Relaxed structures from a DFT study of these cases:
- an O vacancy with added 2 H near the interface of amorphous HfO2 on amorphous SiO2 (model 2)
- an O vacancy near the interface of amorphous HfO2 on amorphous SiO2 (model 2)

They can include metastable forms and reference structures, such as a clean host or a free molecule. Learned potentials proposed many of the starting structures, and made any amorphous part.

A periodic cell (H2Hf40O149Si35, charge +2), relaxed in r2SCAN:
226
Lattice="11 0 0 0 11 0 0 0 24.807" pbc="T T T"
O 3.143 1.671 0.017
O 2.498 5.822 0.03
Hf 7.722 1.785 0.26
O 2.412 9.88 0.445
O 7.233 8.086 0.489
O 4.933 9.416 0.463
Hf 1.413 0.74 0.629
O 0.784 7.628 0.69
O 8.719 3.336 1.032
Hf 6.656 4.519 1.107
Hf 8.659 9.315 1.21
O 5.351 6.175 1.252
O 4.557 3.842 1.501
Hf 10.534 4.191 1.457
Hf 4.521 1.864 1.623
O 0.313 2.218 1.589
O 8.256 0.24 1.673
Hf 3.38 5.546 1.733
Hf 5.402 8.08 1.836
O 6.546 2.225 2.006
O 3.371 7.731 2.024
Hf 1.534 8.709 2.118
O 1.555 4.503 2.194
O 0.652 10.684 2.206
O 9.969 8.598 2.419
O 2.744 1.268 2.609
O 7.39 5.152 2.759
O 5.101 0.348 2.946
O 10.244 5.569 2.921
O 6.806 9.288 2.855
Hf 7.077 0.437 3.298
Hf 0.663 1.389 3.482
O 1.17 7.295 3.632
O 3.216 5.532 3.874
O 5.383 7.288 3.944
Hf 1.144 5.198 4.019
Hf 10.097 7.383 3.955
O 2.282 9.717 4.147
O 10.846 3.19 4.211
Hf 3.608 0.262 4.341
Hf 7.261 5.549 4.612
O 7.531 1.833 4.701
O 8.226 7.379 4.695
O 10.231 0.748 4.804
O 7.919 10.216 4.902
Hf 6.512 8.695 4.984
O 1.948 1.416 5.055
O 4.42 2.005 5.073
O 5.535 4.525 5.088
O 10.715 8.927 5.237
O 4.961 10.029 5.29
O 10.787 6.036 5.432
Hf 4.36 6.191 5.404
O 8.123 4.097 5.54
Hf 9.429 2.571 5.597
O 1.807 4.46 5.848
Hf 1.654 8.987 5.891
Hf 6.146 2.732 5.957
Hf 9.484 10.36 6.133
Hf 2.827 2.812 6.232
O 6.338 6.774 6.151
O 3.043 7.534 6.212
O 2.83 10.439 6.838
O 6.461 9.036 7.039
O 6 0.962 7.07
O 8.893 1.069 7.124
O 10.116 3.673 7.234
Hf 0.213 5.414 7.218
O 4.485 3.206 7.279
O 0.366 10.119 7.454
Hf 4.877 10.254 7.507
O 4.405 5.748 7.593
O 9.064 8.847 7.567
O 0.987 7.428 7.722
O 1.859 2.16 7.827
O 7.131 3.315 7.82
Hf 7.53 7.432 7.757
O 9.367 6.216 7.916
O 1.907 4.975 8.341
Hf 2.974 6.855 8.332
Hf 1.76 0.162 8.623
Hf 7.24 1.245 8.703
H 9.633 2.175 8.672
Hf 5.35 4.185 8.797
Hf 8.722 4.477 8.809
O 6.985 5.623 8.801
O 3.954 8.634 8.763
Hf 10.642 8.585 8.79
O 3.641 0.53 9.095
O 6.07 10.607 9.141
O 9.045 2.368 9.434
Hf 1.513 3.347 9.486
O 7.183 8.126 9.532
O 10.772 4.555 9.584
O 5.867 2.387 9.747
O 0.528 1.475 9.767
O 1.627 9.463 9.931
O 3.465 3.491 10.061
O 10.207 9.966 10.264
O 8.038 0.223 10.386
O 2.919 6.727 10.402
O 10.7 7.368 10.425
O 5.183 5.349 10.48
O 8.63 5.377 10.745
Hf 4.425 1.359 10.837
Hf 3.486 8.705 10.812
Hf 6.565 9.636 10.828
Hf 9.898 0.885 10.913
Hf 6.802 6.517 10.937
O 4.577 10.345 11.25
H 1.498 4.481 11.271
O 5.319 7.981 11.255
Hf 10.519 5.421 11.394
Hf 3.535 4.985 11.595
O 2.662 1.676 11.785
O 7.922 8.077 11.835
Hf 0.225 8.931 11.802
O 9.972 3.312 11.893
O 5.967 1.244 12.149
O 0.416 0.296 12.251
O 2.161 8.958 12.601
O 8.656 1.307 12.731
O 4.786 3.94 12.749
O 0.294 7.007 12.749
O 6.541 5.898 12.796
Si 1.665 1.127 12.937
O 7.229 10.125 12.906
O 7.475 3.523 13.011
Si 7.113 0.757 13.105
Si 8.943 2.92 13.074
O 9.79 9.35 13.091
O 2.698 5.914 13.175
Si 8.28 8.839 13.199
Si 6.179 4.462 13.405
O 0.333 4.832 13.648
O 1.138 2.35 13.849
Si 1.264 6.199 13.814
O 2.476 0.151 13.941
Si 2.38 9.565 14.144
O 9.671 3.053 14.508
O 7.901 8.091 14.547
O 6.904 1.08 14.646
Si 0.24 3.465 14.565
O 3.729 8.911 14.691
O 6.121 4.45 15.015
O 1.13 9.256 15.139
O 1.29 6.74 15.335
O 8.365 5.731 15.682
O 5.929 9.878 15.732
Si 6.07 0.467 15.886
Si 8.494 7.352 15.867
O 4.58 1.105 15.967
O 0.735 3.879 16.023
O 10.011 7.835 15.98
Si 4.641 8.936 16.022
Si 0.597 8.029 16.088
Si 7.17 4.737 16.211
O 5.156 7.451 16.327
O 7.702 3.347 16.827
O 2.604 2.427 17.017
O 6.878 0.875 17.218
O 7.623 7.762 17.17
Si 4.057 1.836 17.331
O 3.797 9.483 17.28
Si 1.348 3.344 17.423
O 6.403 5.463 17.432
Si 6.189 7.047 17.514
O 0.91 8.234 17.661
Si 6.806 2.399 17.79
O 5.239 2.868 17.754
O 0.125 2.597 18.196
O 1.915 4.492 18.424
O 3.927 0.783 18.547
Si 3.586 10.224 18.709
O 5.587 7.452 18.919
Si 0.809 9.052 19.087
O 2.063 10.045 19.146
O 10.517 10.031 19.197
O 7.381 2.381 19.27
O 9.584 4.341 19.547
Si 10.563 3.034 19.662
O 4.527 9.628 19.866
Si 2.053 4.392 20.051
O 8.139 10.926 20.129
Si 5.204 8.232 20.264
Si 8.123 1.513 20.398
O 9.707 1.894 20.396
O 0.805 8.104 20.401
Si 9.454 10.015 20.419
O 3.498 3.841 20.512
O 7.836 6.224 20.521
O 9.024 8.479 20.5
O 0.875 3.384 20.555
O 1.843 5.824 20.712
Si 9.058 5.199 20.822
O 6.527 8.52 21.124
O 4.261 7.29 21.165
O 10.29 6.083 21.324
Si 0.727 6.792 21.348
Si 7.887 7.674 21.262
O 5.932 4.137 21.604
O 7.352 1.911 21.764
Si 4.352 3.947 21.878
O 10.065 10.426 21.86
O 8.541 4.22 22.007
Si 7.178 3.425 22.345
O 4.213 2.472 22.605
O 3.885 5.262 22.727
Si 4.3 6.854 22.725
O 8.22 7.533 22.848
O 1.025 7.021 22.918
O 3.883 10.744 23.206
O 5.776 6.908 23.367
Si 10.013 10.857 23.404
O 3.492 8.062 23.498
Si 4.248 1.261 23.653
O 0.431 0.514 23.806
O 8.864 0.942 23.756
O 6.873 3.298 23.943
Si 7.239 7.021 24.022
Si 3.681 9.479 24.265
Si 1.044 6.429 24.437
O 9.679 9.62 24.418
O 5.544 1.216 24.673
O 10.953 5.235 24.689
O 7.7 5.661 24.696

A periodic cell (H2Hf40O149Si35), relaxed in r2SCAN:
226
Lattice="11 0 0 0 11 0 0 0 24.807" pbc="T T T"
Hf 7.746 1.775 0.296
O 4.971 9.367 0.432
O 2.435 9.862 0.435
O 7.254 8.022 0.495
Hf 1.415 0.704 0.622
O 0.743 7.645 0.727
O 8.731 3.327 1.067
Hf 6.659 4.49 1.157
O 5.344 6.15 1.188
Hf 8.622 9.267 1.298
O 4.538 3.827 1.447
Hf 10.553 4.191 1.507
Hf 4.523 1.848 1.592
O 0.33 2.203 1.564
Hf 3.373 5.538 1.643
O 8.241 0.227 1.695
Hf 5.407 8.027 1.843
O 6.526 2.277 1.968
O 3.369 7.748 1.957
O 1.563 4.523 2.172
Hf 1.55 8.692 2.168
O 0.655 10.65 2.185
O 9.904 8.534 2.521
O 2.753 1.239 2.561
O 7.371 5.224 2.77
O 6.838 9.226 2.826
O 5.112 0.319 2.887
O 10.244 5.532 2.978
Hf 7.07 0.396 3.333
Hf 0.701 1.385 3.474
O 3.269 5.67 3.676
O 1.159 7.272 3.66
O 5.393 7.241 3.912
Hf 1.254 5.177 4.052
Hf 10.109 7.308 4.056
O 2.265 9.671 4.146
O 0.038 3.22 4.197
Hf 3.61 0.206 4.295
O 7.506 1.836 4.631
O 10.23 0.779 4.721
Hf 7.247 5.531 4.663
O 8.242 7.351 4.852
O 7.867 10.19 4.893
O 1.987 1.355 5.03
Hf 6.449 8.631 4.99
O 4.471 1.908 5.066
O 5.562 4.442 5.064
O 4.944 10.008 5.244
O 10.691 8.889 5.303
Hf 4.265 6.024 5.411
O 8.225 4.102 5.532
O 10.877 5.92 5.515
Hf 9.562 2.616 5.609
O 2.465 4.532 5.637
Hf 6.203 2.663 5.961
Hf 1.638 8.951 5.954
O 6.255 6.719 6.148
Hf 9.455 10.408 6.105
Hf 2.929 2.74 6.218
O 3.066 7.501 6.188
O 2.805 10.404 6.856
O 8.872 1.137 7.029
O 6.326 8.983 7.025
O 6.03 0.896 7.052
O 10.462 3.467 7.138
O 4.553 3.13 7.283
Hf 10.844 5.485 7.445
O 0.317 10.176 7.46
Hf 4.832 10.246 7.521
O 4.35 5.673 7.633
O 8.851 9.179 7.606
O 1.016 7.608 7.712
O 1.914 2.153 7.827
O 7.139 3.278 7.798
Hf 7.494 7.488 7.759
O 1.733 5.042 8.231
O 9.467 6.869 8.151
Hf 2.908 6.828 8.289
Hf 1.727 0.175 8.645
H 9.679 2.149 8.594
Hf 7.235 1.222 8.697
O 7.008 5.66 8.733
Hf 10.493 8.596 8.709
Hf 5.391 4.177 8.791
O 3.91 8.614 8.771
Hf 8.61 4.401 8.963
O 3.642 0.508 9.07
O 6.054 10.586 9.14
O 9.085 2.28 9.365
Hf 1.454 3.4 9.378
O 7.094 8.134 9.542
O 10.683 4.581 9.59
O 5.82 2.328 9.709
O 0.535 1.513 9.775
O 3.408 3.531 9.995
O 1.676 9.601 10.058
O 10.196 10 10.247
O 8 0.237 10.421
O 2.889 6.712 10.377
O 10.815 7.437 10.431
O 5.184 5.344 10.474
Hf 4.401 1.334 10.808
O 8.653 5.572 10.837
Hf 3.476 8.687 10.793
Hf 6.537 9.646 10.842
Hf 9.889 0.891 10.895
Hf 6.783 6.529 10.942
H 1.48 4.503 11.221
O 5.298 7.985 11.305
O 4.56 10.341 11.257
Hf 10.522 5.517 11.384
Hf 3.505 4.982 11.543
Hf 0.262 8.976 11.748
O 2.692 1.702 11.821
O 7.903 8.126 11.828
O 9.935 3.382 11.878
O 5.938 1.265 12.15
O 0.408 0.364 12.257
O 2.165 8.959 12.636
O 8.642 1.354 12.726
O 4.755 3.961 12.746
O 6.504 5.934 12.82
O 0.281 7.062 12.791
Si 1.666 1.165 12.941
O 7.226 10.161 12.931
O 7.449 3.555 13.043
Si 7.103 0.795 13.085
Si 8.926 2.97 13.057
O 2.692 5.928 13.148
O 9.805 9.405 13.054
Si 8.303 8.888 13.174
Si 6.14 4.491 13.398
O 0.336 4.871 13.679
Si 1.274 6.234 13.804
O 1.151 2.389 13.87
O 2.445 0.176 13.967
Si 2.362 9.589 14.152
O 9.667 3.084 14.496
O 7.946 8.133 14.535
O 6.882 1.118 14.635
Si 0.234 3.497 14.565
O 3.715 8.95 14.719
O 6.078 4.469 15.02
O 1.127 9.282 15.176
O 1.334 6.76 15.34
O 8.343 5.746 15.656
O 5.931 9.899 15.739
Si 8.505 7.364 15.841
Si 6.07 0.49 15.872
O 4.576 1.117 15.996
O 0.717 3.883 16.047
O 10.031 7.803 16.001
Si 4.643 8.96 16.028
Si 0.616 8.029 16.09
Si 7.149 4.755 16.189
O 5.16 7.473 16.323
O 7.695 3.371 16.815
O 2.627 2.471 17.055
O 7.635 7.776 17.15
O 6.892 0.888 17.202
O 3.82 9.491 17.309
Si 4.067 1.847 17.362
Si 1.347 3.363 17.439
O 6.405 5.483 17.428
Si 6.203 7.068 17.5
O 0.924 8.229 17.671
Si 6.827 2.407 17.782
O 5.257 2.867 17.79
O 0.149 2.574 18.214
O 1.881 4.517 18.46
O 3.921 0.79 18.575
Si 3.596 10.226 18.735
O 5.61 7.481 18.908
Si 0.82 9.037 19.097
O 2.074 10.033 19.171
O 10.529 10.014 19.225
O 7.431 2.366 19.251
O 9.587 4.305 19.54
Si 10.575 3.006 19.674
O 4.536 9.628 19.894
Si 2.046 4.391 20.085
O 8.148 10.896 20.105
Si 5.218 8.225 20.271
Si 8.142 1.48 20.386
O 9.729 1.854 20.4
O 0.812 8.075 20.398
Si 9.449 9.976 20.435
O 3.499 3.833 20.512
O 7.826 6.189 20.518
O 9.019 8.437 20.482
O 0.875 3.369 20.579
Si 9.05 5.163 20.813
O 1.841 5.803 20.793
O 4.281 7.254 21.147
O 6.542 8.502 21.131
O 10.282 6.054 21.296
Si 7.891 7.635 21.271
Si 0.704 6.787 21.375
O 5.949 4.089 21.587
O 7.357 1.867 21.74
Si 4.371 3.913 21.875
O 10.015 10.365 21.894
O 8.551 4.171 21.99
Si 7.19 3.374 22.346
O 4.224 2.429 22.577
O 3.92 5.231 22.725
Si 4.317 6.831 22.718
O 8.238 7.482 22.847
O 0.924 7.073 22.94
O 3.898 10.705 23.187
O 5.799 6.899 23.334
Si 9.982 10.81 23.445
O 3.497 8.04 23.466
Si 4.256 1.222 23.64
O 0.423 0.44 23.804
O 8.871 0.942 23.758
O 6.892 3.244 23.931
Si 7.251 6.972 24.03
Si 3.7 9.445 24.267
Si 0.974 6.46 24.459
O 9.617 9.601 24.47
O 5.547 1.18 24.658
O 10.893 5.262 24.724
O 7.682 5.59 24.669
O 3.139 1.648 24.785
O 2.439 5.842 24.762

A periodic cell (H2Hf40O149Si35, charge +2), relaxed in r2SCAN:
226
Lattice="11 0 0 0 11 0 0 0 24.807" pbc="T T T"
O 3.133 1.666 0.003
Hf 7.713 1.768 0.283
O 4.951 9.401 0.434
O 2.416 9.886 0.436
O 7.245 8.072 0.474
Hf 1.411 0.734 0.655
O 0.736 7.647 0.72
O 8.714 3.334 1.035
Hf 6.67 4.526 1.075
O 5.346 6.175 1.161
Hf 8.648 9.29 1.238
O 4.569 3.838 1.429
Hf 10.528 4.199 1.45
Hf 4.526 1.86 1.604
O 0.288 2.217 1.633
Hf 3.389 5.542 1.606
O 8.241 0.219 1.694
Hf 5.406 8.058 1.816
O 6.538 2.223 2.014
O 3.375 7.757 1.952
O 1.56 4.492 2.145
Hf 1.557 8.7 2.133
O 0.66 10.666 2.23
O 9.887 8.543 2.497
O 2.745 1.268 2.582
O 7.401 5.235 2.702
O 5.1 0.302 2.886
O 6.803 9.239 2.86
O 10.259 5.502 2.972
Hf 7.063 0.395 3.316
Hf 0.666 1.392 3.514
O 3.259 5.678 3.649
O 1.149 7.28 3.629
O 5.415 7.194 3.923
Hf 1.256 5.183 3.987
Hf 10.089 7.313 3.998
O 2.292 9.646 4.147
Hf 3.611 0.202 4.277
O 0.004 3.2 4.386
Hf 7.182 5.534 4.574
O 7.557 1.799 4.693
O 10.189 0.769 4.77
O 8.234 7.308 4.838
O 7.859 10.17 4.918
O 1.982 1.311 5.045
O 5.498 4.429 5.027
Hf 6.448 8.625 4.995
O 4.463 1.9 5.06
O 10.69 8.885 5.276
O 4.933 9.996 5.27
Hf 4.241 6.014 5.379
O 8.113 4.086 5.472
O 10.938 5.966 5.474
O 2.43 4.535 5.617
Hf 9.441 2.595 5.651
Hf 1.643 8.939 5.902
Hf 6.178 2.674 5.95
Hf 9.446 10.379 6.098
Hf 2.909 2.737 6.187
O 6.242 6.669 6.162
O 3.027 7.469 6.214
O 2.774 10.354 6.894
O 6.326 8.941 7.048
O 6.028 0.909 7.055
O 8.898 1.091 7.117
O 4.517 3.133 7.278
O 10.024 3.789 7.287
Hf 0.048 5.587 7.345
O 8.886 8.932 7.521
O 0.284 10.113 7.48
Hf 4.844 10.25 7.506
O 4.381 5.689 7.666
Hf 7.449 7.362 7.734
O 1.804 2.168 7.758
O 7.14 3.267 7.788
O 0.965 7.524 7.753
O 9.384 6.455 8.087
O 1.805 5.005 8.19
Hf 2.963 6.85 8.319
Hf 1.699 0.153 8.646
Hf 7.261 1.241 8.714
Hf 10.457 8.594 8.692
Hf 5.348 4.165 8.79
O 3.928 8.601 8.808
Hf 8.732 4.266 8.922
O 7.035 5.529 8.85
O 3.599 0.547 9.048
O 6.022 10.612 9.143
Hf 1.474 3.37 9.366
O 7.103 8.065 9.51
O 10.758 4.597 9.598
O 5.818 2.361 9.723
O 8.802 2.429 9.709
O 0.512 1.54 9.764
O 3.39 3.521 10.015
O 1.7 9.577 10.056
O 10.242 10.013 10.16
O 8.02 0.106 10.359
O 2.859 6.685 10.404
O 10.723 7.461 10.413
O 5.17 5.317 10.495
Hf 9.813 0.93 10.801
Hf 4.412 1.305 10.785
Hf 3.477 8.663 10.847
Hf 6.534 9.591 10.791
O 8.674 5.373 10.855
Hf 6.8 6.478 10.942
O 4.563 10.311 11.234
H 1.42 4.478 11.29
Hf 10.557 5.676 11.305
O 5.312 7.938 11.295
Hf 3.504 4.952 11.583
O 2.701 1.656 11.802
O 7.948 8.056 11.792
Hf 0.269 9.072 11.752
O 10.062 3.169 11.973
O 5.944 1.232 12.13
O 0.384 0.365 12.211
H 10.949 3.013 12.37
O 2.16 9.045 12.65
O 8.612 1.274 12.721
O 4.779 3.934 12.753
O 6.528 5.902 12.818
O 0.334 7.112 12.752
Si 1.644 1.16 12.907
O 7.182 10.081 12.888
O 7.508 3.555 12.968
O 9.776 9.419 13.014
Si 7.065 0.704 13.082
Si 8.295 8.837 13.147
Si 8.89 2.839 13.161
O 2.657 5.872 13.178
Si 6.171 4.459 13.397
O 1.062 2.499 13.67
O 0.232 4.924 13.723
Si 1.247 6.25 13.82
O 2.354 0.246 14.029
Si 2.34 9.644 14.191
O 9.674 3.025 14.549
O 7.954 8.089 14.507
O 6.897 1.074 14.621
Si 0.225 3.536 14.605
O 3.715 9.026 14.713
O 6.152 4.389 15.006
O 1.103 9.302 15.186
O 1.315 6.786 15.343
O 8.366 5.734 15.665
Si 8.5 7.356 15.846
O 5.95 9.892 15.756
Si 6.092 0.482 15.894
O 4.604 1.12 15.997
O 0.775 3.86 16.05
O 10.017 7.824 16.007
Si 4.638 8.979 16.033
Si 0.598 8.052 16.113
Si 7.178 4.742 16.204
O 5.126 7.477 16.297
O 7.741 3.378 16.851
O 2.649 2.459 17.058
O 7.602 7.772 17.127
O 6.931 0.9 17.202
O 3.812 9.513 17.305
Si 4.098 1.854 17.367
O 6.375 5.48 17.392
Si 1.382 3.352 17.471
Si 6.168 7.064 17.476
O 0.919 8.254 17.682
Si 6.853 2.413 17.802
O 5.286 2.88 17.777
O 0.162 2.588 18.225
O 1.911 4.524 18.461
O 3.964 0.803 18.582
Si 3.599 10.248 18.736
O 5.575 7.473 18.883
Si 0.822 9.081 19.101
O 2.07 10.084 19.155
O 10.532 10.059 19.219
O 7.428 2.377 19.279
O 9.594 4.32 19.546
Si 10.584 3.026 19.689
O 4.527 9.632 19.889
Si 2.057 4.42 20.091
O 8.152 10.921 20.144
Si 5.21 8.228 20.249
Si 8.151 1.504 20.416
O 9.738 1.879 20.421
O 0.822 8.122 20.402
Si 9.465 10.008 20.438
O 3.509 3.864 20.522
O 7.838 6.213 20.503
O 9.037 8.469 20.47
O 0.886 3.398 20.585
Si 9.061 5.191 20.812
O 1.847 5.84 20.777
O 4.272 7.273 21.14
O 6.543 8.513 21.089
Si 7.9 7.667 21.238
O 10.29 6.088 21.29
Si 0.71 6.822 21.359
O 5.951 4.126 21.602
O 7.371 1.905 21.771
Si 4.372 3.949 21.885
O 10.058 10.393 21.893
O 8.556 4.215 22.004
Si 7.196 3.417 22.352
O 4.218 2.471 22.6
O 3.921 5.264 22.741
Si 4.311 6.864 22.708
O 8.239 7.543 22.823
O 0.935 7.103 22.928
O 3.883 10.741 23.192
O 5.792 6.95 23.325
Si 10.006 10.832 23.438
O 3.486 8.066 23.469
Si 4.242 1.256 23.645
O 0.411 0.522 23.837
O 8.838 0.902 23.778
O 6.885 3.281 23.945
Si 7.25 7.029 23.992
Si 3.684 9.476 24.255
Si 0.971 6.476 24.431
O 9.696 9.598 24.46
O 7.696 5.65 24.635
O 5.54 1.21 24.665
O 10.887 5.277 24.688
O 2.429 5.851 24.758

A periodic cell (H2Hf40O149Si35, charge +2), relaxed in r2SCAN:
226
Lattice="11 0 0 0 11 0 0 0 24.807" pbc="T T T"
O 3.123 1.663 0.041
O 2.491 5.778 0.045
Hf 7.72 1.75 0.292
O 4.943 9.377 0.442
O 7.25 8.056 0.464
O 2.423 9.861 0.472
Hf 1.404 0.701 0.644
O 0.796 7.611 0.679
O 8.724 3.308 1.03
Hf 6.651 4.519 1.042
O 5.334 6.145 1.189
Hf 8.675 9.252 1.247
O 4.572 3.815 1.512
Hf 10.544 4.15 1.484
Hf 4.521 1.833 1.643
O 0.307 2.174 1.617
O 8.267 0.186 1.685
Hf 3.373 5.506 1.753
Hf 5.403 8.033 1.807
O 6.549 2.158 2.037
O 3.384 7.689 2.035
Hf 1.537 8.659 2.135
O 1.562 4.455 2.219
O 0.656 10.636 2.225
O 9.989 8.518 2.454
O 2.746 1.226 2.628
O 7.422 5.169 2.669
O 6.836 9.206 2.823
O 5.094 0.262 2.906
O 10.249 5.478 2.99
Hf 7.07 0.371 3.296
Hf 0.684 1.336 3.505
O 1.2 7.204 3.606
O 3.231 5.455 3.909
O 5.43 7.18 3.928
Hf 10.154 7.306 3.999
Hf 1.17 5.11 4.077
O 2.308 9.643 4.158
Hf 3.63 0.195 4.331
O 10.897 3.13 4.27
Hf 7.283 5.458 4.544
O 7.567 1.733 4.704
O 8.271 7.283 4.72
O 10.26 0.687 4.824
Hf 6.578 8.584 4.922
O 7.968 10.126 4.854
O 4.449 1.928 5.047
O 5.567 4.437 5.018
O 1.968 1.343 5.077
O 5.033 9.95 5.219
O 10.772 8.852 5.259
Hf 4.4 6.1 5.434
O 8.142 4.01 5.484
O 10.876 5.99 5.501
Hf 9.45 2.491 5.625
Hf 6.183 2.668 5.934
O 1.865 4.402 5.934
Hf 1.718 8.932 5.922
O 6.397 6.629 6.139
Hf 9.497 10.286 6.12
Hf 2.87 2.73 6.245
O 3.125 7.493 6.229
O 2.905 10.434 6.834
O 6.007 0.894 7.048
O 6.532 8.905 6.956
O 8.911 0.968 7.155
O 4.548 3.167 7.223
O 10.117 3.635 7.212
Hf 0.3 5.336 7.309
O 0.393 10.05 7.419
Hf 4.989 10.124 7.383
O 4.457 5.682 7.609
O 9.06 8.792 7.56
Hf 7.605 7.272 7.695
O 1.084 7.377 7.731
O 7.18 3.175 7.786
O 1.98 2.127 7.897
O 9.473 6.208 7.972
Hf 3.047 6.793 8.402
O 1.983 4.965 8.502
Hf 1.704 0.193 8.567
Hf 7.291 1.174 8.694
Hf 10.675 8.507 8.723
O 4.037 8.628 8.673
Hf 5.338 4.062 8.83
Hf 8.812 4.252 8.77
O 7.111 5.469 8.786
O 6.103 10.482 9.04
O 3.45 0.227 9.491
O 7.072 7.97 9.471
O 10.809 4.478 9.562
O 0.487 1.448 9.734
Hf 1.673 3.292 9.698
O 5.894 2.24 9.752
O 8.859 2.441 9.779
O 3.642 3.277 9.888
O 1.512 9.42 9.853
O 10.148 9.907 10.189
O 7.964 0.11 10.412
O 5.235 5.394 10.385
O 10.762 7.361 10.41
O 2.925 6.987 10.46
Hf 3.462 9.088 10.573
Hf 9.85 0.804 10.809
O 8.732 5.388 10.797
Hf 6.98 6.423 10.798
Hf 6.576 9.571 10.77
Hf 4.4 1.484 10.928
H 9.431 3.177 10.997
H 1.454 4.561 11.281
Hf 10.686 5.546 11.311
O 5.143 7.936 11.35
O 4.798 10.417 11.352
O 2.476 1.865 11.695
O 7.868 8.081 11.791
Hf 0.249 8.977 11.754
O 9.916 3.356 11.882
Hf 4.174 6.135 11.982
O 0.348 0.319 12.201
O 5.825 1.471 12.373
O 2.179 9.125 12.511
O 8.545 1.418 12.689
O 6.256 6.074 12.748
O 4.646 4.237 12.794
O 0.301 7.106 12.769
Si 1.562 1.216 12.872
O 7.434 3.758 12.877
O 7.188 10.169 12.86
O 9.748 9.388 12.999
Si 7.035 0.792 13.117
Si 8.812 2.999 13.083
Si 8.244 8.881 13.143
Si 6.091 4.566 13.399
O 2.747 6.304 13.375
O 0.433 4.895 13.619
O 2.457 0.281 13.848
O 0.944 2.346 13.839
Si 1.242 6.328 13.877
Si 2.387 9.687 14.067
O 9.589 3.265 14.454
O 7.874 8.12 14.491
Si 0.198 3.56 14.55
O 3.747 9.071 14.639
O 6.998 1.064 14.689
O 6.221 4.536 14.996
O 1.151 9.32 15.071
O 1.105 6.795 15.415
O 8.424 5.848 15.735
O 5.938 9.925 15.79
Si 6.11 0.513 15.92
Si 8.47 7.485 15.868
O 4.625 1.171 15.954
O 0.687 3.91 16.023
O 9.938 8.103 16.006
Si 4.607 9.025 16.006
Si 0.543 8.174 16.09
Si 7.232 4.829 16.226
O 5.081 7.516 16.285
O 2.617 2.487 16.949
O 7.725 3.433 16.86
O 7.54 7.874 17.134
O 6.901 0.95 17.25
Si 4.067 1.903 17.305
O 3.745 9.56 17.257
Si 1.347 3.367 17.403
O 6.39 5.546 17.397
Si 6.125 7.121 17.471
O 5.245 2.935 17.748
O 0.899 8.362 17.652
Si 6.814 2.478 17.81
O 0.146 2.597 18.188
O 1.923 4.501 18.414
O 3.906 0.854 18.521
Si 3.577 10.293 18.7
O 5.506 7.484 18.878
Si 0.812 9.114 19.115
O 2.075 10.096 19.197
O 10.528 10.097 19.232
O 7.38 2.442 19.294
O 9.598 4.343 19.535
Si 10.577 3.035 19.654
O 4.556 9.699 19.827
Si 2.059 4.402 20.042
O 8.125 10.951 20.115
Si 5.178 8.277 20.233
Si 8.126 1.535 20.396
O 9.714 1.898 20.384
O 0.803 8.126 20.402
O 9.007 8.491 20.432
Si 9.432 10.032 20.421
O 0.886 3.389 20.547
O 3.503 3.853 20.513
O 7.832 6.221 20.482
O 1.836 5.84 20.685
Si 9.056 5.202 20.804
O 4.22 7.361 21.146
O 6.522 8.524 21.066
Si 7.88 7.679 21.208
O 10.28 6.103 21.297
Si 0.723 6.801 21.339
O 5.93 4.133 21.63
O 7.366 1.912 21.771
Si 4.346 3.958 21.888
O 10.016 10.395 21.883
O 8.539 4.227 21.993
Si 7.187 3.421 22.357
O 4.185 2.491 22.63
O 3.881 5.297 22.702
Si 4.282 6.891 22.697
O 8.215 7.554 22.795
O 1.021 6.977 22.916
O 3.864 10.749 23.218
O 5.764 6.972 23.316
Si 9.995 10.817 23.431
O 3.454 8.064 23.495
Si 4.225 1.269 23.669
O 0.419 0.472 23.822
O 8.848 0.903 23.78
O 6.883 3.264 23.952
Si 7.232 7.036 23.967
Si 3.674 9.472 24.269
Si 1.044 6.397 24.442
O 9.68 9.579 24.446
O 7.661 5.643 24.594
O 5.526 1.213 24.682
O 10.945 5.214 24.72
